DFT results

crystal; case; theory; result
polar orthorhombic (Pca21) HfO2 with Nb on 3.12% of the cation sites and N on 1.56% of the anion sites; stress-free, one quasi-random Hf31NbO63N cell; r2SCAN+rVV10; "average transverse effective charge Z*_T of Nb 5.95 e; average transverse effective charge Z*_T of Hf 5.22 e; average transverse effective charge Z*_T of O -2.61 e; average transverse effective charge Z*_T of N -3.16 e"
polar orthorhombic (Pca21) HfO₂ with Ba on 3.12% of the cation sites and Nb on 6.25% of the cation sites; relaxed lattice parameters and positions (zero stress), one Hf₂₉Nb₂BaO₆₄ SQS, no configurational averaging; r2SCAN+rVV10; "average transverse effective charge Z*_T of Nb 6.17 e; average transverse effective charge Z*_T of Hf 5.23 e; average transverse effective charge Z*_T of Ba 2.92 e; average transverse effective charge Z*_T of O -2.61 e"